When fluorine hopping between interstitial positions in cobalt disilicide [Fm-3m] is calculated with r2SCAN+rVV10 on rescaled r2SCAN geometries (remark: not checked against measurements; reaching this path from the most stable site may cost more), the migration energy for three-dimensional diffusion excluding zero-point energy is 1.63 eV and the activation energy for three-dimensional migration including r2SCAN zero-point energy is 1.64 eV.

We ran r2SCAN+rVV10 on rescaled r2SCAN geometries on carbon hopping between interstitial positions in zirconium diboride [P6/mmm] (pathway passes through substitutional C on the B site, with the B atom kicked out) (remark: not checked against measurements) and found that its migration energy for three-dimensional diffusion excluding zero-point energy is 2.50 eV and its activation energy for three-dimensional migration including r2SCAN zero-point energy is 2.44 eV.